Simulation summary

crystal; symmetry; system; method; remark; formation enthalpy [eV]
tetragonal GeSi₄; I4₁/a; neutral missing Si atom (v_Si), supercell size: 40 atoms, chemical potential limit: Si-rich; HSE; doubtful: it includes the strain energy of another functional's geometry; 4.2